- Na3Li3TePo2 in Imm2: r²SCAN+D3(BJ)-ATM (remark: doubtful: it includes the strain energy of another functional's geometry) mixing enthalpy with respect to Immm Na6TePo2 and Immm Li6TePo2 42.89 meV/atom